## α-Al<sub>2</sub>O<sub>3</sub> in R-3c, No. 167, As replacing Al (As<sub>Al</sub>), lowest-energy configuration for each charge state
DD-r²SCAN results
remark: not checked against measurements
relaxation volume of the defect with charge 0: 9.1 Å^3
slope of the defect formation energy versus biaxial strain in the (001) plane (tensile positive) for charge state 0: -308 meV/%
strain derivative of the defect formation energy under uniaxial tension along [100], charge state 0: -109 meV/%

## diamond cubic Si in Fd-3m, vacancy of Si next to interstitial H, in its lowest form at each charge
HSE06 results
relaxation volume ΔV<sub>rel</sub> of the +1 charge state, Fermi energy at the valence band edge: -3.5 Å^3
relaxation volume in charge state +1 with the Fermi level at the conduction band minimum: -6.3 Å^3
strain derivative of the defect formation energy, dE_f/dε, for biaxial tension in the (001) plane, q = +1, E<sub>F</sub> at the VBM: 27 meV/%
lowest slope of formation energy vs. tensile strain among defect orientations, uniaxial stress along [110], charge +1, Fermi level at the valence band maximum: -40 meV/%
formation energy change per unit tensile strain under [110] uniaxial stress, highest value over orientations, q = +1, E<sub>F</sub> at the valence band maximum: 65 meV/%

## 4H-SiC in P63mc, interstitial Ir, in its lowest form at each charge
r2SCAN results
remark: not checked against measurements
relaxation volume of the defect with charge 0: 21.5 Å^3
slope of the defect formation energy versus biaxial strain in the (001) plane (tensile positive) for charge state 0: -609 meV/%
dE_f/dε for uniaxial stress ∥ [100] (ε > 0 in tension, q = 0, min. over orientations): -281 meV/%
strain sensitivity of the defect formation energy under [100] uniaxial tensile stress, signed maximum over orientations (q = 0): -192 meV/%

## quartz (SiO<sub>2</sub>) in P3<sub>2</sub>21, No. 154, interstitial Ga atom (Ga<sub>i</sub>), most stable configuration on the diffusion path
r2SCAN results
remark: not checked against measurements
relaxation volume ΔV<sub>rel</sub> of the +1 charge state, Fermi energy at the valence band edge: 30.2 Å^3
relaxation volume in charge state +1 with the Fermi level at the conduction band minimum: 45.1 Å^3

## diamond (C), interstitial H atom (H<sub>i</sub>), lowest-energy configuration for each charge state
DD-r²SCAN results
relaxation volume ΔV<sub>rel</sub> of the -1 charge state, Fermi energy at the valence band edge: 5.4 Å^3
relaxation volume in charge state -1 with the Fermi level at the conduction band minimum: 4.5 Å^3
strain derivative of the defect formation energy, dE_f/dε, for biaxial tension in the (001) plane, q = -1, E<sub>F</sub> at the VBM: -281 meV/%
lowest slope of formation energy vs. tensile strain among defect orientations, uniaxial stress along [110], charge -1, Fermi level at the valence band maximum: -275 meV/%
formation energy change per unit tensile strain under [110] uniaxial stress, highest value over orientations, q = -1, E<sub>F</sub> at the valence band maximum: -3 meV/%

## monoclinic Ga<sub>2</sub>O<sub>3</sub>, C–Ti complex (C<sub>O</sub>–Ti<sub>Ga</sub>), lowest-energy configuration for each charge state
r2SCAN results
remark: the pair may not be bound; not checked against measurements
relaxation volume ΔV<sub>rel</sub> of the +3 charge state, Fermi energy at the valence band edge: 7.9 Å^3
relaxation volume in charge state +3 with the Fermi level at the conduction band minimum: 29.5 Å^3
strain derivative of the defect formation energy, dE_f/dε, for biaxial tension in the (001) plane, q = +3, E<sub>F</sub> at the VBM: -39 meV/%
∂E<sub>form</sub>/∂ε for [100] uniaxial loading with free lateral relaxation, tensile strain positive, charge +3, Fermi energy at the VBM: 54 meV/%

## β-Si<sub>3</sub>N<sub>4</sub>, Hg replacing Si (Hg<sub>Si</sub>), lowest-energy configuration for each charge state
DD-r²SCAN results
remark: not checked against measurements
relaxation volume ΔV<sub>rel</sub> of the -2 charge state, Fermi energy at the valence band edge: 17.2 Å^3
relaxation volume in charge state -2 with the Fermi level at the conduction band minimum: 12.7 Å^3
strain derivative of the defect formation energy, dE_f/dε, for biaxial tension in the (001) plane, q = -2, E<sub>F</sub> at the VBM: -412 meV/%
lowest slope of formation energy vs. tensile strain among defect orientations, uniaxial stress along [100], charge -2, Fermi level at the valence band maximum: -164 meV/%
formation energy change per unit tensile strain under [100] uniaxial stress, highest value over orientations, q = -2, E<sub>F</sub> at the valence band maximum: -38 meV/%

## HfO2 in Pca21, Ti on Hf's site next to a vacancy of Hf, in its lowest form at each charge
DD-r²SCAN results
remark: not checked against measurements
relaxation volume ΔV<sub>rel</sub> of the -2 charge state, Fermi energy at the valence band edge: 2.6 Å^3
relaxation volume in charge state -2 with the Fermi level at the conduction band minimum: -1.0 Å^3
strain derivative of the defect formation energy, dE_f/dε, for biaxial tension in the (001) plane, q = -2, E<sub>F</sub> at the VBM: 86 meV/%
∂E<sub>form</sub>/∂ε for [100] uniaxial loading with free lateral relaxation, tensile strain positive, charge -2, Fermi energy at the VBM: 105 meV/%

## wurtzite AlN, Zr–vacancy complex (Zr<sub>Al</sub>–Vac<sub>Al</sub>), lowest-energy configuration for each charge state
r2SCAN results
remark: not checked against measurements
relaxation volume ΔV<sub>rel</sub> of the -2 charge state, Fermi energy at the valence band edge: 10.8 Å^3
relaxation volume in charge state -2 with the Fermi level at the conduction band minimum: -2.7 Å^3
strain derivative of the defect formation energy, dE_f/dε, for biaxial tension in the (001) plane, q = -2, E<sub>F</sub> at the VBM: -644 meV/%
lowest slope of formation energy vs. tensile strain among defect orientations, uniaxial stress along [100], charge -2, Fermi level at the valence band maximum: -249 meV/%
formation energy change per unit tensile strain under [100] uniaxial stress, highest value over orientations, q = -2, E<sub>F</sub> at the valence band maximum: -220 meV/%

## wurtzite GaN in P6<sub>3</sub>mc, No. 186, Sn replacing Ga (Sn<sub>Ga</sub>), lowest-energy configuration for each charge state
r2SCAN results
remark: not checked against measurements
relaxation volume ΔV<sub>rel</sub> of the +1 charge state, Fermi energy at the valence band edge: 7.2 Å^3
relaxation volume in charge state +1 with the Fermi level at the conduction band minimum: 12.9 Å^3
strain derivative of the defect formation energy, dE_f/dε, for biaxial tension in the (001) plane, q = +1, E<sub>F</sub> at the VBM: -169 meV/%
∂E<sub>form</sub>/∂ε for [100] uniaxial loading with free lateral relaxation, tensile strain positive, charge +1, Fermi energy at the VBM: -57 meV/%